Calculated properties

With the study of a defect (r²SCAN, against HSE06's band edges), we obtain for nitrogen replacing oxygen (NO) in cubic MgO₂ [Pa3̄, no. 205] a ΔHf of the defect at EF = E_VBM + Eg/2 in its most favorable growth limit of 4.05 eV.